DFT results

the oxygen vacancy with an added hydrogen atom near the interface of amorphous Al2O3 deposited on monolayer WSe2 (at a depth of 1.7 Å in amorphous Al2O3 from interface 1) was studied in HSE06+D3(BJ) (remark: one site in one model; a lower structure may be missing; not checked against measurements), where its binding energy (positive if bound) relative to interstitial H 4.8 Å into the amorphous Al2O3 (Fermi level at the VBM of monolayer WSe2) equals 0.30 eV.